Simulation summary

- BaSr2Ti2SnO9 (P3m1), +2% equibiaxial strain in (11-20): PBE energy relative to the unstrained cell 7.603 meV/atom, mean in-plane stress, positive in tension 4.532 GPa
- ZrTiNbN3 (P3m1), shear strain of +5.4% between the [11-20] and [0001] directions: PET-OMat-S (machine-learned potential) energy relative to the unstrained cell 16.90 meV/atom, shear stress 9.191 GPa
- delta′-dititanium nitride (I41/amd), +1.5% equibiaxial strain in (001): GFN1-xTB (tight binding) energy relative to the unstrained cell 3.331 meV/atom, mean in-plane stress, positive in tension 2.798 GPa
- InAl3P2As2 (Pmm2), +1.6% axial strain along [100] at fixed cross-section: GFN1-xTB (tight binding) energy relative to the unstrained cell 1.884 meV/atom, uniaxial stress, positive in tension 1.661 GPa
- Al2InN3 (P-3m1), +2% biaxial strain in the (0001) plane: PET-OMat-S (machine-learned potential) energy relative to the unstrained cell 13.30 meV/atom, mean in-plane stress, positive in tension 10.34 GPa
- Ti4NbN5 (I4/m), +3% equibiaxial strain in (001): PET-OMat-S (machine-learned potential) energy relative to the unstrained cell 29.71 meV/atom, mean in-plane stress, positive in tension 14.79 GPa
- CoPtNi2Al4 (I4/mmm), under biaxial strain of -1.5% in the (001) plane, other dimensions fixed: SevenNet-l3i5 (machine-learned potential) energy relative to the unstrained cell 6.030 meV/atom, mean in-plane stress, positive in tension -5.195 GPa
- ordered HfS0.5Se1.5, 2D slab, +6% equibiaxial in-plane strain: PBEsol energy relative to the unstrained cell 66.25 meV/atom, mean in-plane stress, positive in tension 4.172 N/m
- Al2Te3 (dialuminum tritelluride) (R3), shear strain of +3% between the [1-100] and [0001] directions: CHGNet 0.3.0+D3(BJ) (machine-learned potential) energy relative to the unstrained cell 0.370 meV/atom, shear stress 0.111 GPa
- In2AlAs2Sb (P3m1), -2.4% biaxial strain in the (0001) plane: PBE energy relative to the unstrained cell 11.29 meV/atom, mean in-plane stress, positive in tension -2.609 GPa
- NiPt (P-6m2), +3.6% strain applied along the [0001] axis: r2SCAN (remark: doubtful) energy relative to the unstrained cell 14.65 meV/atom
- SrHgPBr (Pmm2), -2% strain applied along the [010] axis: PBE+D3(BJ) energy relative to the unstrained cell 1.649 meV/atom, uniaxial stress, positive in tension -0.882 GPa
- AgTe (Pnma), -3.6% equibiaxial strain in (001): PET-OMAD-S+D3(BJ) (machine-learned potential) (remark: doubtful: it relaxed to a cell whose proportions differ from the given one's by over 8%) energy relative to the unstrained cell 16.62 meV/atom, mean in-plane stress, positive in tension -3.084 GPa
- HfO2 (P42/nmc), -3.6% biaxial strain in the (001) plane, other dimensions held: PET-MAD-S 1.6+D3(BJ) (machine-learned potential) energy relative to the unstrained cell 61.76 meV/atom, mean in-plane stress, positive in tension -26.96 GPa
- Ag5CuSn2 (Pm), +3.38% shear strain between [001] and [010]: PET-OMat-S (machine-learned potential) energy relative to the unstrained cell 1.127 meV/atom, shear stress 0.592 GPa
- Zn7S4Se3 (R3m), +1.2% biaxial strain in the (0001) plane: PBEsol energy relative to the unstrained cell 2.386 meV/atom, mean in-plane stress, positive in tension 1.694 GPa
- Sr2Cu3O4Br2 (I4/mmm), +1% axial strain along [001] at fixed cross-section: SevenNet-l3i5 (machine-learned potential) energy relative to the unstrained cell 0.218 meV/atom, uniaxial stress, positive in tension 0.364 GPa
- SrHF (strontium hydride fluoride) (F-43m), under biaxial strain of +1.5% in the (001) plane, other dimensions fixed: PET-OMAD-S+D3(BJ) (machine-learned potential) energy relative to the unstrained cell 2.739 meV/atom, mean in-plane stress, positive in tension 1.812 GPa
- Cu4InGa3O8 (P-3m1), +1% equibiaxial strain in (10-10): PBEsol energy relative to the unstrained cell 2.291 meV/atom, mean in-plane stress, positive in tension 3.372 GPa
- CrO3 (chromic anhydride) (Ama2), +0.8% equibiaxial strain in (010): LDA energy relative to the unstrained cell 0.323 meV/atom, mean in-plane stress, positive in tension 0.511 GPa
- Co4NiSi10 (R-3m), under biaxial strain of +2.4% in the (10-10) plane, other dimensions fixed: GFN1-xTB (tight binding) energy relative to the unstrained cell 15.18 meV/atom, mean in-plane stress, positive in tension 6.718 GPa
- CaGa4O7 (C2/c), under biaxial strain of +2% in the (001) plane, other dimensions fixed: PBE energy relative to the unstrained cell 7.703 meV/atom, mean in-plane stress, positive in tension 4.212 GPa
- Sr2TiRuO6 (I4/m), -0.5% equibiaxial strain in (001): MACE-MPA-0 (machine-learned potential) energy relative to the unstrained cell 0.453 meV/atom, mean in-plane stress, positive in tension -1.179 GPa
- hexagonal cadmium monosulfide, shear strain of +6.75% between the [0001] and [1-100] directions: Stillinger-Weber (force field) energy relative to the unstrained cell 13.72 meV/atom, shear stress 2.606 GPa